According to PBEsol ΔSCF on r2SCAN+rVV10 geometries, a surface Rh atom (bonded to 9 Rh, and to Mg of the adsorbate; level with the adsorbate-free surface's top heavy atom; one of 3 alike) beside reacted MgCp2 (split into C5H5Mg (on Rh) and C5H5 (on Rh)) on bare Rh(111) (coverage 1.01 per nm²) (remark: its lab check passed, but had no case like this; other products may be lower) has a Rh 3d5/2 BE (vs. EF, one-point calibration to experiment) of 306.79 eV and a ΔEB(Rh 3d5/2) relative to the substrate line of -0.43 eV.